Calculated properties

When rhombohedral SnIn15O24 [#148] is calculated with r²SCAN, the bulk modulus is 166 GPa.

When monoclinic Ca2P2S6 [#14] is calculated with r²SCAN, the shear modulus is 20 GPa and the Young's modulus is 51 GPa.

We ran HSE on Mg4Mo2O9 [C2/c] and found that its volume is 11 Å³/atom.

When monoclinic Zn2Si2SbAs3 [#5] is calculated with r2SCAN+rVV10, the shear modulus is 44 GPa and the Young's modulus is 111 GPa.

When the (010) surface of ErZr2Sn [Cmcm] (sites: 2) is calculated with RPA, on RPBE's structures, the adsorption energy of CO in the RPA is -2.88 eV.

We ran DD-r2SCANH with spin-orbit coupling on CuAl2AsSe2 [I-4m2] and found that its excess of the least direct gap over the band gap by DD-r2SCANH is 0.00 eV.

When cubic Al2CoO4 [#227] is calculated with r2SCAN, with the LDA for the positron, the positron lifetime in the perfect crystal is 141.6 ps.

When Na2CeCu2Te4 [C2/m] is calculated with r2SCAN+rVV10, the shear modulus is 10 GPa and the Young's modulus is 27 GPa.

When monoclinic Ga16CdPb7Te16Se16 [#5] is calculated with GGA-PBEsol, the bulk modulus is 30 GPa.

When Mo4O11 [Pc] is calculated with r2SCAN+U, the largest atomic moment is 1.27 μB, the magnetisation is 0.03 T and the lead of parallel spins over the best other order is -48 meV per magnetic atom.

We ran r2SCANh on triclinic Al7InTe16O44 [#1] and found that its calculated band gap is 4.0 eV.

We ran a fit to the RPA's screening (on r2SCAN's bands) on rock-salt PbTe [#225] and found that its inverse range of the screening is 1.14 Å⁻¹.

When orthorhombic MoScGe [#62] is calculated with r²SCAN, the bulk modulus is 143 GPa.

We ran r2SCAN+rVV10 on cubic V3Hf3N [#227] (spin polarization neglected) and found that its formation energy is -0.6 eV/atom.

When the hexagonal Sc4AsTe3 (10-10) surface [#194] is calculated with r²SCAN (remark: on (10−10), next to Sc), the barrier to splitting adsorbed H2 in r2SCAN is 0.18 eV, the transition-state energy for splitting H2 in r2SCAN is -0.03 eV and the energy of H2's fragments side by side in r2SCAN is -0.40 eV.

When rhombohedral La4Ba3O9 [#146] is calculated with r²SCAN, the shear modulus is 31 GPa and the Young's modulus is 84 GPa.